## KHg in Pm-3m, cubic
r2SCAN+rVV10 results
calculated energy gap: 0.00 eV
measured: KHg (P-1): band gap = 0 eV (a metal, no gap)

## Cs2BaPbCl6 in P21/c, monoclinic
DD-r2SCANH with spin-orbit coupling results
calculated energy gap: 6.08 eV